First-principles data

| crystal | symmetry | theory | effective mass of electrons [m0] |
|---|---|---|---|
| BaMgH₂O₂At₂ | Cm | r2SCAN+rVV10 | 0.27 |